formula	symmetry	case	theory	electronic density of states near the Fermi level (within about 0.4 eV) [states/eV per atom]
Ba3Mg4Zn4	I-42m	potassium-for-barium substitution, 1 in 9	DFT-PBEsol	0.793